## V_O defect in amorphous InGaZnO4 generated with a cooling rate of 3 K/ps, 168-atom sample no. 3, Fermi level at the conduction band minimum, against ½O2
DFT-r2SCAN results
remark: a learned potential made the glass; not checked against measurements
formation plus migration energy for long-range diffusion, from the lowest-energy site, charge state +2: 3.30 eV

## rock-salt phase of AlN containing 4.17 at.% Hf (cation basis) and 4.17 at.% C (anion basis), stress-free, one quasi-random Al46Hf2C2N46 cell
r2SCAN+rVV10 results
effective coordination number of carbon: 5.9
mean bond length of carbon atoms: 2.042 Å